{"formula": "Cu3PS4", "sg": "P-43m", "xc": "LDA+SOC", "theoretical E_gap [eV]": 0.0}
{"formula": "Fr2Na3Br5", "sg": "C2/m", "xc": "PBEsol", "VRH shear modulus G [GPa]": 7.32, "Hill Young's modulus EH [GPa]": 19.04, "VRH Poisson's ratio": 0.301, "polycrystalline longitudinal elastic wave velocity vl [km s⁻¹]": 2.437, "transverse wave speed cT in a polycrystalline solid [km s⁻¹]": 1.300, "θD^el [K]": 132.1}
{"formula": "SnTe2", "sg": "R-3m", "xc": "HSE06+D3(BJ)", "cell volume per atom [Å³/atom]": 29}
{"formula": "Zn7STe6", "sg": "R-3m", "xc": "SevenNet-0 (machine-learned potential)", "lowest ω_opt(Γ) (< 0 if imaginary) [cm-1]": -146.0}